Computed values

Task: estimate the GGA-PBEsol result for In2AlAs3 (I-4m2).
Answer: elastic Debye temperature 272.7 K

Task: estimate the GGA-PBEsol result for hcp Tl (pressurized to 2 GPa).
Answer: elastic Debye temperature 86.77 K
In the lab, Tl (P63/mmc) at ambient pressure shows a Debye temperature of 78.5 K (calorimetric, low-temperature limit).

Q: What does PET-OMAD-S (machine-learned potential) give for CuAgI2 (P-4m2)?
A: The elastic Debye temperature is 135.3 K.

Q: What does GGA-PBEsol give for ordered Cs0.75K0.25F (Pm-3m)?
A: The elastic Debye temperature is 189.7 K.

Task: estimate the GGA-PBEsol result for Nb2CSi (P-6m2).
Answer: elastic Debye temperature 471.1 K

Q: What does AM05 give for B3N2P (I-4m2)?
A: The elastic Debye temperature is 1452 K.

Task: estimate the r²SCAN result for B2 ScCd (Pm-3m).
Answer: elastic Debye temperature 296.4 K

Task: estimate the GGA-PBEsol result for alpha-MoB2 (P6/mmm).
Answer: elastic Debye temperature 780.7 K
Measurements on MoB2 (phase not stated) find a Debye temperature of 534 K (calorimetric, low temperature, acoustic modes only convention, low-temperature heat capacity).